At the PBE level, InAl2NAs2 (space group I-4m2) shows a cell volume per atom of 19.7 Å³/atom.

At the SevenNet-l3i5 (machine-learned potential) level, tetragonal Hf2Ge (space group #140) (+1.5% biaxial strain parallel to (001)) shows a cell volume per atom of 19.8 Å³/atom.